Computed values

r²SCAN run on tetragonal Cr2Pt9Ag intermetallic (space group P4/mmm, tetragonal) finished: Fermi-level DOS projected onto Cr 3d orbitals (per eV per Cr atom) = 1.32, Fermi-level DOS projected onto Pt 5d orbitals (per eV per Pt atom) = 1.09, Fermi-level DOS projected onto Ag 4d orbitals (per eV per Ag atom) = 0.16
r²SCAN run on tetragonal Sr2AgZn4In3 intermetallic (space group P-4m2, tetragonal) finished: Fermi-level DOS projected onto Sr 4d orbitals (per eV per Sr atom) = 0.77, Fermi-level DOS projected onto Ag 4d orbitals (per eV per Ag atom) = 0.056, Fermi-level DOS projected onto Zn 3d orbitals (per eV per Zn atom) = 0.010, Fermi-level DOS projected onto In 5s orbitals (per eV per In atom) = 0.037, Fermi-level DOS projected onto In 5p orbitals (per eV per In atom) = 0.62
r²SCAN+rVV10 run on La6RuIr2Br3 (space group C2/m) finished: Fermi-level DOS projected onto La 5d orbitals (per eV per La atom) = 0.50, Fermi-level DOS projected onto La 4f orbitals (per eV per La atom) = 0.040, Fermi-level DOS projected onto Ru 4d orbitals (per eV per Ru atom) = 0.085, Fermi-level DOS projected onto Ir 5d orbitals (per eV per Ir atom) = 0.057, Fermi-level DOS projected onto Br 4p orbitals (per eV per Br atom) = 0.032
r²SCAN+rVV10 run on monoclinic Nb2MoSe6 (niobium molybdenum selenide) (space group C2/m, monoclinic) finished: Fermi-level DOS projected onto Nb 4d orbitals (per eV per Nb atom) = 0.41, Fermi-level DOS projected onto Mo 4d orbitals (per eV per Mo atom) = 0.58, Fermi-level DOS projected onto Se 4p orbitals (per eV per Se atom) = 0.20